Computed values

NbPtSi in Pnma
functional: r²SCAN
theoretical density: 11.52 g/cm³
decomposition energy (negative if stable): -108 meV/atom
cohesive energy E_c: 6.46 eV per atom
DOS at the Fermi level: 0.49 per eV per atom

ScTiAs in I4/mmm, spin-unpolarized
functional: r²SCAN
theoretical density: 5.21 g/cm³
cohesive energy E_c: 4.96 eV per atom
DOS at the Fermi level: 0.925 per eV per atom